Calculated properties

Within r2SCAN+rVV10, the etch step Cl2(g) → Cl (near the surface, with no covalent bond to it) + Cl (on a further Si), with none of the surface's bonds parted (the first reaction of Cl2 near the Si-Ge back bond of (*Ge)SiCl3; once the site has reacted with 2 Cl2; Ge in place of three of the site's Si neighbours) on dimer-reconstructed Si(100)-(2×1) surface with each dimer atom capped by one Cl (1.18 nm² cell) (remark: not checked against measurements; includes the strain of a crowded layer) is found to have an adsorption energy of the unreacted molecule (negative = exothermic) of -0.20 eV.
The reaction O-AlMe(OiPr)* + O → O-Al(OiPr)(CH2)* + OH (hydrogen abstraction by a radical; following O-H* + AlMe2(OiPr) → O-AlMe(OiPr)* + CH4; the grafted Al is bonded to one O and one OH of the surface) on hydroxylated α-cristobalite SiO2(101) with 4.9 single silanols per nm² (1.63 nm² cell) was studied in RPBE//r2SCAN+rVV10 (remark: not checked against measurements), where its precursor-state adsorption energy before reaction (negative = bound) equals -0.09 eV, its ΔE_rxn from the separated reactants to the separated products equals -0.21 eV, its E(adsorbed products) − E(separated reactants), before desorption equals -0.27 eV and its energy of desorption of the gaseous product equals 0.06 eV.
Within RPBE//r2SCAN+rVV10, the reaction B2H6 → H* + B2H5* (dissociative adsorption) on clean Cu(111) (0.88 nm² cell) (remark: not checked against measurements) is found to have a precursor-state adsorption energy before reaction (negative = bound) of 0.50 eV, a reaction energy from separated reactants to product of 0.48 eV and a reaction energy at the most stable site found, from separated reactants to product of 0.44 eV.
Within HSE06-D3(BJ)//r2SCAN+rVV10, the etch step (*Ge)2(*GeH)GeH + HF(g) → (*Ge)2(*GeH)GeF + H2(g) (HF replacing H) on hydrogen-passivated Ge(100)-2×1 surface with one hydrogen atom on each dimer atom (1.28 nm² cell) (remark: not checked against measurements) is found to have an adsorption energy of the pre-reaction complex (negative if exothermic) of -0.20 eV, a ΔE (separated reactants → separated products) of -0.21 eV, a reaction energy ΔEr (free reactants to adsorbed products, desorption excluded) of -0.29 eV and a desorption energy E_des of the volatile product of 0.08 eV.